According to r2SCAN, ordered GaP0.4Sb0.6 (Imm2, No. 44) has an electron band mass of 0.07 m₀.
According to PBEsol, the Cu2NiCo(11-20) surface (P3m1, No. 156) (film thickness 6.2 Å) has an E_vac − EF of 4.6 eV.